First-principles data

Q: What does hybrid DFT (HSE06) give for a complex of an Al dopant on an In site and a Mo dopant on an In site in cubic In2O3 (charge +1, spin 1, on the In site with 6 O at a mean 2.18 Å and the In site with 6 O at a mean 2.19 Å, about C1 symmetry, nucleus: In with 6 O at 2.13 to 2.28 Å, 3.31 Å from the atom with the most spin)?
A: The NQCC of ¹¹⁵In is -132 MHz, the electric field gradient asymmetry parameter is 0.84, the Voronoi spin population of the atom is 0.007 electrons, the atomic s spin population ρs (PAW sphere) is 0.006 electrons and the site-projected net spin of p character (PAW sphere) is 0.001 electrons.